Calculated properties

non-crystalline In–Ga–Zn oxide with [In]:[Ga]:[Zn] = 3:1:2, O atom (bonded to 3 In and 1 Ga; 3.07 Å from the defect) at an O vacancy holding one H (charge +1; as H on metal; the missing O was bonded to 1 In and 2 Zn; nearest metals Zn at 1.9 Å, Zn at 2.0 Å, In at 2.1 Å, In at 3.3 Å and Ga at 3.4 Å) by LAK on r2SCAN geometries (remark: such values missed their lab check; a learned potential made the glass) -> C_Q(¹⁷O) 3.25 MHz
shorted metal-ferroelectric-metal structure of Pca2_1 Hf$_{0.5}$Zr$_{0.5}$O$_{2}$(001) with Mo(110) as top and bottom electrodes, 8 cation planes thick, ordered alloy, bcc Mo strained to fit the film, abrupt single-domain model, polarization counted from cubic fluorite, with Mo in place of all the outermost cations and 1 O added for each outermost cation at its top interface, polarized away from the top interface, planes counted from the interface that the polarization points away from by r2SCAN+rVV10 (remark: not checked against measurements; the film became distorted at an interface) -> local density of states at the Fermi energy in cation plane 1 1.3 per eV per cation, local density of states at the Fermi energy in cation plane 2 0.026 per eV per cation, local density of states at the Fermi energy in cation plane 3 0.0020 per eV per cation, local density of states at the Fermi energy in cation plane 4 0.00013 per eV per cation, local density of states at the Fermi energy in cation plane 5 4.1e-05 per eV per cation, local density of states at the Fermi energy in cation plane 6 0.00047 per eV per cation
amorphous oxide of Ga and Zn in the atomic ratio 2:1, Ga atom (bonded to 4 O and 1 H; to 5 O without the defect; 1.76 Å from the defect) at an O vacancy holding two H (charge +2; as one H on metal and a hydroxyl; the missing O was bonded to 2 Ga and 2 Zn; nearest metals Ga at 1.9 Å, Zn at 1.9 Å, Ga at 2.4 Å, Zn at 2.5 Å and Zn at 3.3 Å) by r2SCAN (remark: not checked against measurements; a learned potential made the glass; without the cell's charged background, about 0.2 eV higher per unit of positive charge; with the core hole its sign may differ) -> initial-state Ga 1s core-level binding energy shift relative to the Ga average in the defect-free film 0.29 eV, initial-state chemical shift of the Ga 1s XPS binding energy from the same atom's defect-free value 0.52 eV
bare Pd(111), ordered monolayer of the thiol C10H5F17S (R-SH → RS* + ½ H2, R = 1H,1H,2H,2H-perfluorodecyl) by r2SCAN+rVV10 on rev-vdW-DF2 geometries (remark: this kind of calculation missed its lab check; r2SCAN+rVV10's magnetism here may be an artefact) -> packing density with the lowest energy per molecule among 2.54, 3.05 and 3.81 2.54 molecules/nm²
clean (110) surface of tungsten, O atom (in C4H10O2P; bonded to P, and to W of the surface; accepting an H bond from O) of reacted BuPO3H2 (split into C4H10O2P (on W) and OH (on W)), coverage 0.67 per nm² by RPBE ΔSCF on r2SCAN+rVV10 geometries (remark: its lab check passed, but had no case like this; other products may be lower) -> O 1s core-level binding energy relative to E$_{F}$ (calibrated against one experimental peak) 530.93 eV
amorphous oxide of Ga and Zn in the atomic ratio 1:5, Zn atom (neighbours O at 1.79, 1.82 and 2.11 Å; nearest metal Zn at 3.02 Å; 2.32 Å from the defect) at an O vacancy (charge +2; the missing O was bonded to 5 Zn; nearest metals Zn at 2.3 Å, Zn at 2.3 Å, Zn at 2.4 Å, Zn at 2.6 Å and Zn at 2.7 Å) by HSE06 ΔSCF on r2SCAN geometries (remark: not checked against measurements; a learned potential made the glass; includes a lasting rearrangement of the glass; without the cell's charged background, about 0.2 eV higher per unit of positive charge) -> Zn 2p core-level shift (CLS) from the mean Zn binding energy in the pristine film 1.01 eV
ionization equilibrium [Sn(C$_{2}$H$_{6}$O$_{7}$P$_{2}$)(OH)(H$_{2}$O)]⁻ ⇌ H⁺ + [Sn(C$_{2}$H$_{4}$O$_{7}$P$_{2}$)(H$_{2}$O)$_{2}$]²⁻ in water, ligand, in any protonation state: 1-hydroxyethane-1,1-diphosphonate by ωB97M-V/SMD//B3LYP-D4 with 12 explicit outer waters plus a DLPNO-CCSD(T) correction found without them (remark: the same calculation in ωB97M-V/SMD missed its lab check; the method's mean absolute error on like measurements is 1.9 log units) -> acidity constant pK_a at 25 °C -0.5
Ni2Si [Pnma], B trapped at a vacancy of Ni, the lowest of the inequivalent Ni sites by r2SCAN (remark: not checked against measurements; includes the vacancy's move to another kind of site) -> base-10 logarithm of the number of vacancies per host atom needed to bind half of the boron atoms at 100 °C -10.9, base-10 logarithm of the number of vacancies per host atom needed to bind half of the boron atoms at 400 °C -6.3, base-10 logarithm of the number of vacancies per host atom needed to bind half of the boron atoms at 800 °C -4.1
formation of 2 NH$_{2}$* from N$_{2}$H$_{4}$* on Mo(110) at a precoverage of 1.1 C$_{6}$H$_{6}$ nm⁻², 1.75 nm² cell by RPBE//rev-vdW-DF2 (remark: not checked against measurements) -> Δ$_{r}$E for separately adsorbed species -2.70 eV
interstitial F in amorphous In-Zn oxide (In:Zn = 1:1) by HSE06 (remark: a learned potential made the glass; not checked against measurements; a lower hop is often missed; one hop doesn't show how mobile it is) -> standard deviation over sites of the lowest single-hop barrier for F migration, charge -1 0.43 eV
amorphous In-Ga oxide (In:Ga = 1:5), O atom (bonded to 1 In and 2 Ga; 2.92 Å from the defect) at an O vacancy with one H 4.1 Å away (charge +1; as H on metal; the missing O was bonded to 3 Ga; the metals nearest to the vacant site are Ga at 2.2 Å, Ga at 2.6 Å, Ga at 2.9 Å, Ga at 3.1 Å and Ga at 3.1 Å) by r2SCAN (remark: such values missed their lab check; a learned potential made the glass) -> C_Q(¹⁷O) 5.61 MHz, quadrupolar asymmetry parameter η$_{Q}$ 0.48
gas-phase dissociation SbH(tBu)2⁺ → SbH(tBu)⁺ (rearranged) + tBu by ωB97M-V//ωB97X-D3(BJ) (remark: not checked against measurements) -> ΔE$_{diss}$(0 K) 2.02 eV
*Al(CH$_{3}$)$_{2}$Cl → *Al(CH$_{3}$)$_{2}$ + *Cl on the Al/Ru-terminated RuAl(110) facet by harmonic transition-state theory on rev-vdW-DF2 (remark: this method missed its lab check on barriers; it probably has a faster way to split; no saddle, as the path falls straight to the products) -> base-10 logarithm of the forward reaction rate constant in s⁻¹ at 200 °C 13.0, base-10 logarithm of the forward reaction rate constant in s⁻¹ at 300 °C 12.9, base-10 logarithm of the forward reaction rate constant in s⁻¹ at 400 °C 12.8, common logarithm of the rate constant of the back reaction in s⁻¹ per site, at 300 °C and unit coverages 11.7, log10 of the reactive sticking coefficient at 300 °C 0.0
gaseous HNMe2, name: dimethylamine by binary-encounter-Bethe (BEB) theory on G0W0 levels//ωB97X-D3(BJ) (remark: not checked against measurements) -> total cross section for ionization by electron impact at 10 eV 0.114 Å², total cross section for ionization by electron impact at 12 eV 0.389 Å², total cross section for ionization by electron impact at 15 eV 1.04 Å², total cross section for ionization by electron impact at 20 eV 2.94 Å², total cross section for ionization by electron impact at 30 eV 5.84 Å², total cross section for ionization by electron impact at 50 eV 8.30 Å²
interstitial O in amorphous In-Ga oxide (In:Ga = 2:1), at a site where it rests at charge 0 as a peroxide ion, with O bonded to Ga at 1.92 Å, In at 2.18 Å, and O bonded to In at 2.15 Å, In at 2.26 Å, Fermi level at the conduction band minimum, against ½O2 by HSE06 (remark: a learned potential made the glass; not checked against measurements, and a related check on crystals missed; a single hole may be bound too weakly; one site in one model) -> defect formation energy, q = -1 0.57 eV
Ge on Hf's site near the interface of monoclinic HfO2(001) on amorphous SiO2, 0.5 Å into the monoclinic HfO2 from interface 2, at a site bonded to 7 O by r2SCAN (remark: one site in one model; the same calculation in HSE06 missed its lab check) -> (0/-2) charge transition level above the VBM of monoclinic HfO$_{2}$ 3.35 eV
initially bare Ge(100), with buckled dimers (p(2×2)), then modified (added HBr: 0.8 per nm²), recoil ejection of GeBr from the surface, kick along the outward normal to the group GeBr as a whole, which has 3 Ge-Ge bonds to the surface and whose Ge lies 2.23 Å below the highest atom, 1.28 nm² cell at 0 K by r2SCAN molecular dynamics (remark: not checked against measurements) -> outward translational energy of desorbed GeBr (estimated, 7.327 eV recoil) 0.52 eV
decomposition of SiH$_{3}$CH$_{3}$* to SiH$_{2}$CH$_{3}$* + H* over silicon-terminated tetragonal MoSi$_{2}$(112) with preadsorbed oxygen (12.1 atoms/nm²), 1.24 nm² cell by r2SCAN+rVV10//rev-vdW-DF2 (remark: the same calculation in rev-vdW-DF2 missed its lab check on clean surfaces' barriers; the surface itself rearranges; the layer has a lower arrangement that the search missed; may include a further rebuilding of the surface) -> activation energy (E$_{a}$) relative to the adsorbed reactant state 1.55 eV, activation barrier for the back reaction starting from separately adsorbed products 1.69 eV
3C-carborundum, Ni$_{\mathrm{Si}}$, 3C polytype, charge +1, spin 1/2, about C3v symmetry by r2SCAN on HSE06 geometries -> total spin-up minus spin-down population of the C atoms 0.44 electrons, total spin-up minus spin-down population of the Ni atoms 0.49 electrons, total spin-up minus spin-down population of the Si atoms 0.07 electrons
(110) face of bare tantalum, ordered monolayer of the phosphonic acid C12H27O3P (R-PO(OH)2 → RPO3H* + ½ H2, R = dodecyl) by r2SCAN+rVV10 on rev-vdW-DF2 geometries (remark: this kind of calculation missed its lab check) -> packing density with the lowest energy per molecule among 3.72, 4.35 and 5.21 3.72 molecules/nm²
OH-terminated α-cristobalite SiO$_{2}$(101) bearing 4.9 single Si–OH groups per square nanometer, V atom (in C6H18N3V; bonded to 3 N, and to O of the surface) of the adsorbed product of the step O-H* + V(NMe2)4 → O-V(NMe2)3* + HNMe2, coverage 0.61 per nm² by PBEsol ΔSCF on r2SCAN+rVV10 geometries (remark: its lab check passed, but had no case like this; its calibration, in a metal, may not carry over; the product may have lower forms; about the mean of a spin-split line; less sure for a transition metal in a compound) -> binding energy E$_{b}$ of the vanadium 2p3/2 level with respect to the vacuum level of the surface without adsorbates (calibrated to one measured line) 519.87 eV
gallium(III) antimonide (GaSb) [F$\bar{4}$3m], silicon on the gallium sublattice at the Ga-core 90° Shockley partial dislocation, Burgers vector 1/6⟨112⟩, line along ⟨110⟩, glide plane (111), core structure: glide set, with the double-period reconstruction, one defect per 17.3 Å of line by r2SCAN -> nearest-neighbor distance of Si at the dislocation core, charge state +1 2.50 angstrom, Löwdin atomic charge of Si at the dislocation core (defect charge state +1) 0.02 e, distance r from the core center, most stable site, charge state +1 0.9 angstrom, excess Voronoi volume of its most stable site in the clean dislocation core, for charge state +1 -4.4 %
baddeleyite (zirconium oxide), N$_{\mathrm{i}}$, net spin 1 μB at charge +4 and 0 μB at charge +3, in a metastable form at charge +3 by DD-r2SCAN (remark: one charge is never the lowest (negative U); such barriers missed their lab check, and real ones can be far lower) -> classical barrier to electron trapping by the defect in charge state +4, from configuration-coordinate curves 1.70 eV, Marcus activation energy for electron capture by the defect in charge state +4 1.30 eV
titanium (Ti) [P6$_{3}$/mmc], P$_{\mathrm{i}}$ diffusion by r2SCAN (remark: not checked against measurements; reaching this path from the most stable site may cost more) -> 3D migration energy barrier E$_{m}$ without zero-point correction 1.07 eV, migration energy for three-dimensional diffusion including zero-point energy 1.05 eV
h-boron nitride [P6$_{3}$/mmc], Be$_{\mathrm{B}}$-Be$_{\mathrm{B}}$ associate, at the measured lattice, charge +1, spin 3/2, about C1 symmetry, nucleus: B with 3 N at 1.42 to 1.45 Å, 3.12 Å from the atom with the most spin by r2SCAN on HSE06 geometries -> C$_{Q}$(¹¹B) 3.78 MHz, spin density integrated over the atom's Voronoi cell -0.018 electrons
gas-phase reaction SiCl(CH$_{3}$)$_{2}$(OCH$_{3}$) + CH$_{3}$OH → SiCl(CH$_{3}$)(OCH$_{3}$)$_{2}$ + CH$_{4}$ by PBE0-D3(BJ)//ωB97X-D3(BJ) (remark: the same calculation in ωB97M-V missed its lab check on activation energies) -> 298 K activation enthalpy for the singlet channel measured from the separated-reactant asymptote 148.1 kJ mol⁻¹
gaseous Nb(CF3)Cl4⁺, doublet, cation of: tetrachloro(trifluoromethyl)niobium by ωB97X-D3(BJ) -> distance between the niobium and carbon atoms 2.961 angstrom, distance from the niobium centre to a ligand chlorine atom 2.198 angstrom, smallest carbon–niobium–chlorine angle 75 °, largest angle subtended at Nb by C and Cl 180 °, smallest Cl–Nb–Cl valence angle 104 °, maximum Cl-Nb-Cl angle 114 °
wurtzite indium(III) nitride, Se$_{\mathrm{N}}$, with the pure elements as reservoirs by HSE06 (remark: an unsure finite-size correction; not checked against measurements) -> defect formation enthalpy with the Fermi energy at midgap -1.47 eV, preferred defect charge q with the electron chemical potential at mid-gap 1 e, formation energy (charge +1, Fermi level at VBM) -1.81 eV
elementary step SiH$_{3}$Cl* → SiH$_{3}$* + Cl* on CoSi$_{2}$(111) (Si termination) with acac pre-adsorbed at 3.4 per nm², 1.49 nm² cell, acac: acetylacetonate by harmonic transition-state theory on optB88-vdW//rev-vdW-DF2 (remark: the same calculation in rev-vdW-DF2 missed its lab check on clean surfaces' barriers; the layer has a lower arrangement that the search missed; the surface itself rearranges; the layer rearranges into a higher form than its reference, and a lower one may exist; only an estimate, as no saddle converged) -> base-10 logarithm of the forward reaction rate constant in s⁻¹ at 200 °C 4.4, base-10 logarithm of the forward reaction rate constant in s⁻¹ at 300 °C 5.5, base-10 logarithm of the forward reaction rate constant in s⁻¹ at 400 °C 6.2, base-10 logarithm of the reaction probability per incident gas molecule at 300 °C, if not blocked by the layer -7.0
oxygen vacancy near the SiO$_{2}$/GaN(1$\bar{1}$00) interface, 1.5 Å into the amorphous SiO2 from interface 1, at a site bonded to 2 Si by HSE06 (remark: one site in one model) -> net spin polarization N↑ − N↓ in charge state +1 1 Bohr magnetons, shortest Si···Si separation across the vacancy, charge state +1 2.76 angstrom, maximum on-site spin moment from Hirshfeld partitioning, on Si, charge state +1 0.29 Bohr magnetons
H⁺ bonded to N at the 180° (21$\bar{3}$0) domain wall in wurtzite AlN, an IDB* with a kink every 2½ cells, whose step moves those kinks, charge +1, one defect per 123 Å² of wall by HSE06 on r2SCAN+rVV10 geometries (remark: not checked against measurements) -> energy barrier for moving the defect-free domain wall over the same wall area 1.497 eV
a-Al$_{3}$O$_{3}$N, reaction Al-N + HCl → Al-Cl + H-N of one molecule with one Al-N bond, at one 1.89 Å bond picked as typical, with the attacked Al bonded to 2 O and 2 N, and the leaving N to 4 Al at angles of 95°, 105° and 127° to the bond by PBE0-D3(BJ) on r2SCAN+rVV10 geometries (remark: a learned potential made the glass) -> calculated band gap E$_{g}$ at Γ of the pristine host (no molecule present) 5.47 eV